Calculated properties

According to r²SCAN, tetragonal PtRu₄Y₅ (space group No. 123) has a width of hyperbolic range of 0.00 eV and a mean interband ε2 from 800 to 2500 nm of 23.
According to r2SCAN+U, monoclinic TiMn₃MgO₈ (space group No. 12) has a mean Bader basin volume (Mg) of 4.5 Å³, a mean Bader basin volume (Mn) of 8.1 Å³, a mean Bader basin volume (Ti) of 6.8 Å³ and a mean Bader basin volume (O) of 14.5 Å³.